Calculated properties

formula & space group & system & functional & remark & result \\
\hline
Si(111), with one H on each top Si atom & - & etch step (*Si)3Si(OH) + H2O2(g) → (*Si)2Si(OH)2 + *Si(OH) (H2O2 breaking the Si-Si back bond), 1.15 nm² cell & rev-vdW-DF2//r²SCAN+rVV10 & not checked against measurements & energy change on forming the product from the separated reactants -3.52 eV \\
gaseous Ru(PhEt)(C4H6) & - & name: (butadiene)(ethylbenzene)ruthenium & binary-encounter-Bethe (BEB) theory on G0W0 levels//ωB97X-D3(BJ) & not checked against measurements & Maxwellian electron-impact ionization rate coefficient at T_e = 2 eV 2.7e-15 m³/s; Maxwellian electron-impact ionization rate coefficient at T_e = 3 eV 1.5e-14 m³/s; Maxwellian electron-impact ionization rate coefficient at T_e = 5 eV 7.2e-14 m³/s; Maxwellian electron-impact ionization rate coefficient at T_e = 10 eV 3.1e-13 m³/s \\
Al₃Sc & Pm3̄m & unsupported 3.07-nm-thick nanosheet with (111) faces, made, thickness: 13 atomic layers, top-side adsorbate: ordered O at 3.5 atoms/nm², temperature: 300 K, transport direction: [12̄1] & RPBE on rescaled r²SCAN geometries & not checked against measurements & ballistic conductance per unit width 14.1 G₀/nm; G_ballistic/A 0.351 ×10¹⁵ S/m²; per-area ballistic conductance ratio (G/A)/(G/A)_bulk 0.632; fraction of bulk conductivity at the same constant scattering time 0.428; ballistic conductance ratio G/G_clean (same crystallographic direction) 0.962 \\
HfSiO4 & I41/amd & La on Hf's site next to La on Hf's site, charge -1, spin 1/2, about C2h symmetry, nucleus: O with 1 Si at 1.60 Å, 1 Hf at 2.09 Å and 1 La at 2.50 Å, 2.47 Å from the atom with the most spin, mean of 2 alike & HSE06 & - & ¹⁷O hyperfine coupling (A_xx + A_yy + A_zz)/3 -8.83 MHz; electron–nuclear dipolar coupling constant T for ¹⁷O (A∥ = A_iso + 2T) -19.2 MHz; atomic spin population (Voronoi partitioning) 0.111 electrons; s contribution to the site's PAW-sphere spin magnetisation 0.002 electrons; integrated p spin density inside the atomic PAW sphere 0.100 electrons \\
monoclinic HfO2 & P21/c & Sn on Hf's site next to interstitial N, charge 0, spin 1/2, about C1 symmetry, nucleus: Hf with 7 O at 2.10 to 2.26 Å and 1 N at 2.25 Å, 2.25 Å from the atom with the most spin & r²SCAN on HSE06 geometries & the isotropic part lacks core polarization & isotropic hyperfine coupling constant of ¹⁷⁷Hf -11.8 MHz; axial part (A∥ − A_iso)/2 of the ¹⁷⁷Hf hyperfine tensor 1.78 MHz \\
amorphous In-Ga-Zn oxide (In:Ga:Zn = 1:1:2) & - & Zn atom (bonded to 4 O at 1.92 to 2.00 Å), defect-free, quenched sample 8 & r²SCAN with semicore states & such values missed their lab check; a learned potential made the glass; the sign means little, as η is near 1 & ⁶⁷Zn C_Q -14.3 MHz \\
atomic H adsorbed on Mo(321) precovered with 1.2 PhEt per nm² & - & 1.67 nm² cell, PhEt: ethylbenzene & RPBE//rev-vdW-DF2 & the same calculation in rev-vdW-DF2 missed its lab check on clean surfaces; the clean surface's cell may differ in width & change in adsorption energy relative to the clean surface (positive = weaker binding) 0.06 eV \\
O vacancy near the interface of SiO₂ on the polar faces of Al₀.₂₅Ga₀.₇₅N & - & 5.9 Å into the amorphous SiO2 from interface 1, the metal face, (0001), of Al0.25Ga0.75N against SiO2, total charge 0, reaction: among the atoms of Si-Si + H2, a step that breaks H-H and forms Si-H and Si-H & r²SCAN + harmonic transition-state theory & one path at one site in one model; a more direct path may be much lower; may include a change elsewhere in the stack; the reactants have a lower arrangement; only H's modes are counted; no tunnelling; not checked against measurements & hydrogen-to-deuterium isotope effect on the forward reaction rate at 125 °C 2.0; hydrogen-to-deuterium isotope effect on the forward reaction rate at 400 °C 2.0 \\
wurtzite GaN & P6₃mc & beryllium–beryllium complex (Be_Ga–Be_Ga), charge -1, Cs symmetry, local vibrational mode: the 4th highest of 9, in a phonon gap & r2SCAN & - & proportion of the vibrational mode's kinetic energy carried by the defect Be with the larger separation from its closest N 0.41; fractional contribution to the kinetic energy of the mode from one nitrogen atom located 1.77 Å from the defect beryllium 0.26; fractional contribution to the kinetic energy of the mode from one nitrogen atom located 1.84 Å from the defect beryllium 0.05; fractional contribution to the kinetic energy of the mode from one nitrogen atom located 1.80 Å from the defect beryllium 0.04; fractional contribution to the kinetic energy of the mode from one nitrogen atom located 1.81 Å from the defect beryllium 0.04; angle of the vibration direction to the c-axis for the defect's beryllium atom with the greater distance to its nearest nitrogen neighbor 36 ° \\
a shorted capacitor of polar (Pca21) Hf0.5Zr0.5O2 (001) between RuAl(110) electrodes & - & 8 cation planes thick, ordered alloy, CsCl-type RuAl strained to fit the film, abrupt single-domain model, polarization counted from cubic fluorite, with 1 O added for each outermost cation at its top interface, polarized away from the top interface & LDA on r²SCAN+rVV10 geometries & not checked against measurements; an electrode reconstructed; includes any change in the interface's reconstruction & formation energy of the O-rich interface from the stoichiometric one, referenced to O₂ at 0 K without correction -3.79 eV per O added \\
non-crystalline In–Ga–Zn oxide with [In]:[Ga]:[Zn] = 3:2:1 & - & O atom (neighbours Ga at 1.81 Å (which has 4 O), Zn at 2.00 Å (4 O), In at 2.08 Å (5 O); 2.46 Å from the defect) at an O vacancy (charge +2; the missing O was bonded to 1 In, 1 Ga and 1 Zn; nearest metals In at 2.2 Å, Ga at 2.5 Å, Zn at 2.7 Å, Zn at 2.7 Å and In at 3.5 Å), broadening of 1 eV, energy axis shifted so the ZnO peak matches experiment & r²SCAN with a full core hole & such values missed their lab check; a learned potential made the glass & leading-edge position of the O K-edge XAS at σ_abs = 0.25 Mb 531.56 eV; centre of gravity of the oxygen K-edge X-ray absorption spectrum over 528–548 eV 538.57 eV; X-ray absorption peak energy E_p (O K edge, 1st of 3 peaks) 535.0 eV; O K-edge absorption peak energy (2nd of 3 peaks) 538.5 eV; energy of the 3rd of 3 peaks in the O K-edge XAS spectrum 545.1 eV \\
gaseous InMe2(OH) & - & name: hydroxodimethylindium & binary-encounter-Bethe (BEB) theory on G0W0 levels//ωB97X-D3(BJ) & not checked against measurements & total cross section for ionization by electron impact at 70 eV 13.0 Å²; total cross section for ionization by electron impact at 100 eV 12.9 Å²; total cross section for ionization by electron impact at 200 eV 10.6 Å²; total cross section for ionization by electron impact at 500 eV 6.43 Å²; total cross section for ionization by electron impact at 1000 eV 3.97 Å² \\